Computed values

Q: What does r²SCAN give for chalcopyrite CdGeP₂ (I-42d) (remark: without LO-TO splitting)?
A: The top zone-centre optical mode is 383 cm^-1.